Simulation summary

Q: What does r2SCAN give for an O atom (bonded to 2 In, 1 Ga and 1 Zn; 3.09 Å from the defect) at an O vacancy holding two H (charge 0; as two H on metals; the missing O was bonded to 2 In and 2 Zn; nearest metals Zn at 2.1 Å, Zn at 2.2 Å, In at 2.2 Å, In at 2.5 Å and Zn at 3.5 Å) in amorphous multicomponent oxide with In, Ga and Zn cations in a mole ratio of 1:1:2 (remark: not checked against measurements; a learned potential made the glass; with the core hole its sign may differ)?
A: The initial-state ΔBE(O 1s) vs. the O mean in the defect-free film is 0.58 eV and the ΔEB(O 1s, initial state) with respect to the same site in the defect-free cell is 0.04 eV.

Q: What does ωB97M-V//ωB97X-D3(BJ) give for the gas-phase dissociative ionization e⁻ + SiMe2Et → SiMe2⁺ + C2H5 + 2 e⁻ (remark: not checked against measurements)?
A: The Eth (thermochemical, 0 K) is 10.13 eV.

Task: estimate the HSE06 ΔSCF on r²SCAN+rVV10 geometries result for a Ta atom (bonded to 5 Cl, and to O of the surface) of intact adsorbed TaCl5 on a-SiO₂ (4.1 Si-CH₃/nm²) (adsorbed at a surface density of 0.69 × 10¹⁴ per cm²) (remark: not checked against measurements; one small patch, and a learned potential made the glass; less sure for a transition metal in a compound).
Answer: XPS chemical shift of Ta 4f7/2 vs. Ta bonded to 5 Cl in TaCl₅(g) -1.36 eV

Task: estimate the transition-state theory on r²SCAN+rVV10 result for the reaction AlCl3 → AlCl2* + Cl* at a full inhibitor layer of aniline (bound by aniline → C6H6N* + ½ H2; 1.9 per nm²) on bare Ru(0001) (1.57 nm² cell, gas at 10 Pa) (remark: not checked against measurements; an unconfirmed saddle; with estimated vibrations).
Answer: lg(r_net / s⁻¹) per site, competing pathways excluded, T = 150 °C 4.3, lg(r_net / s⁻¹) per site, competing pathways excluded, T = 250 °C 4.3 and lg(r_net / s⁻¹) per site, competing pathways excluded, T = 350 °C 4.3

Task: estimate the r²SCAN+rVV10 on r²SCAN geometries result for one impact of a neutral 25 eV He atom on monolayer MoS₂ (incident along the normal, aimed at a point 0.1 Å from the highest Mo atom, on a line that passes 1.77 Å from S at the top and 1.80 Å from S at the top, slab at 0 K, at the moment of the greatest force on the projectile) (remark: not checked against measurements; one trajectory, not a mean).
Answer: potential energy referenced to the undisturbed surface and a distant projectile 23.97 eV

Q: What does r²SCAN+rVV10 give for wurtzite Al₀.₆₇Sc₀.₃₃N alloyed with Lu at 12.5% of the cation sites (0 GPa, one Al₂₆Sc₁₆Lu₆N₄₈ quasirandom supercell, spatially uniform +P to −P switching through P6_3/mmc)?
A: The average volume per cation in the transition-state structure is 23.27 Å^3, the axial ratio c/a at the transition state is 1.259 and the computed band gap (at the transition state) is 1.49 eV.

Task: estimate the HSE06 on r²SCAN+rVV10 geometries result for layered h-AlN (constrained flat) with 16.7% Sc on the cation sublattice and the dopants restricted to every other c-plane (Al₄₀Sc₈N₄₈ cell at its equilibrium lattice parameters) (remark: not checked against measurements).
Answer: valence-band maximum relative to that of the wurtzite phase, aligned at the anions 1.37 eV and conduction band edge position relative to the wurtzite conduction band edge, aligned at the anions 0.18 eV

Q: What does HSE06 give for the Au_{Si}–Oᵢ pair in Si (elemental silicon) (charge 0, spin 1/2, about Cs symmetry, nucleus: Si with 1 O at 1.62 Å, 2 Si at 2.33 Å and 1 Au at 2.42 Å, 3.99 Å from the atom with the most spin) (remark: the isotropic part lacks core polarization)?
A: The isotropic hyperfine constant a(²⁹Si) is 13.1 MHz and the axial spin-dipolar term b of the ²⁹Si A-tensor (A∥ = a_iso + 2b) is 0.74 MHz.

Q: What does HSE06 on r²SCAN geometries give for an O atom (bonded to 3 In and 1 Ga at 2.14 to 2.28 Å) in amorphous multicomponent oxide with In, Ga and Zn cations in a mole ratio of 2:1:2 (pristine, quenched model 4) (remark: such values missed their lab check; a learned potential made the glass)?
A: The ¹⁷O quadrupole coupling C_Q (eQV_zz/h) is 3.24 MHz.

Q: What does r2SCAN give for an O atom (bonded to 2 Ga and 1 Zn; 2.76 Å from the defect) at an O vacancy (charge +2; the missing O was bonded to 2 Ga and 1 Zn; nearest metals Zn at 2.6 Å, Ga at 2.9 Å, Ga at 3.0 Å, Ga at 3.1 Å and Ga at 3.2 Å) in amorphous GaZnO_x (Ga/Zn = 2/1) (remark: such values missed their lab check; a learned potential made the glass)?
A: The ¹⁷O quadrupole coupling C_Q (eQV_zz/h) is -6.42 MHz and the EFG tensor asymmetry is 0.65.

Task: estimate the rev-vdW-DF2 result for AlBr2I adsorbed on Al-terminated γ-TiAl(110) (remark: this method missed its lab check on binding energies).
Answer: Gibbs free energy change on adsorption (harmonic) at 200 °C and 10 Pa -0.83 eV, Gibbs free energy change on adsorption (harmonic) at 300 °C and 10 Pa -0.56 eV and Gibbs free energy change on adsorption (harmonic) at 400 °C and 10 Pa -0.29 eV

Task: estimate the CCSD(T)//ωB97X-D3(BJ) result for the gas-phase dissociative ionization e⁻ + YOBr → YO⁺ + Br + 2 e⁻ (remark: not checked against measurements).
Answer: Eth (thermochemical, 0 K) 10.15 eV

Task: estimate the rev-vdW-DF2//r²SCAN+rVV10 result for the reaction SiH4(g) + Cl* → H* + SiH3Cl(g) (exchange with a surface group; the two bonds swap partners) at a surface Ge atom next to Ge on Cl-covered Si(001)-2×1 (2.36 nm² cell) (remark: not checked against measurements; other bonds change too).
Answer: reaction energy after desorption of the gaseous product, relative to the separated reactants -0.20 eV and ΔE_rxn from the separated reactants to the adsorbed products, prior to desorption -0.06 eV

Q: What does HSE06 on r²SCAN geometries give for an O atom (bonded to 2 Ga and 1 Zn; 3.15 Å from the defect) at an O vacancy (charge 0; the missing O was bonded to 1 In and 2 Zn; nearest metals Zn at 1.7 Å, Zn at 1.7 Å, In at 2.5 Å, Ga at 3.6 Å and Zn at 3.6 Å) in amorphous InGaZnO4 (cooled at 270 K/ps) (remark: such values missed their lab check; a learned potential made the glass)?
A: The ¹⁷O quadrupole coupling C_Q (eQV_zz/h) is 5.15 MHz.

Task: estimate the HSE06 result for interstitial O in amorphous In-Ga-Zn-O with an In:Ga:Zn atomic ratio of 10:1:1 (at a site where it relaxes in charge state 0 to a peroxide ion, with O–In bonds of 2.18 and 2.26 Å on one O and 2.16 and 2.22 Å on the other) (remark: a learned potential made the glass; not checked against measurements, and a related check on crystals missed; a single hole may be bound too weakly; one site in one model).
Answer: trap depth Ec − Et (0/-) 0.17 eV, trap depth Ec − Et (-/2-) 0.82 eV, trap level Et − Ev (0/-) 1.91 eV and trap level Et − Ev (-/2-) 1.26 eV

Q: What does RPBE//rev-vdW-DF2 give for the surface reaction MoF(ads) → Mo(ads) + F(ads) on Mo(111)?
A: The forward activation barrier from the adsorbed reactant is 0.42 eV.